Computed values

formula & space group & functional & D$_{calc}$ [g/cm³] & formation energy with respect to competing phases [meV atom⁻¹] & cohesive energy of the solid [eV atom⁻¹] & experiment \\
\hline
Tl$_{2}$O$_{3}$ & Ia-3 & DFT (r2SCAN) & 10.18 & -235 & 3.32 & density 9.65 g/cm³ (288 to 298 K, brown form), cohesive energy 3.12 eV per atom (heats of formation) \\